PBE+D3(BJ) gives CsKFCl (P4/mmm) (on the lattice of CsRbFCl) a calculated E_g of 4.33 eV.
DFT-PBEsol predicts that PbGe3 (P63mc, #186) (at the lattice parameters of SnGe3) has a calculated E_g of 0.00 eV.
DFT-r2SCAN gives yttrium orthoscandate (P3m1, #156) a calculated E_g of 4.13 eV. Measurements on YScO3 (phase not stated) find a band gap of 5.8 eV (film, co-sputtered on Ge).
DFT-HSE06 gives BaSrHfTiO6 (P4/nmm, #129) a calculated E_g of 3.33 eV.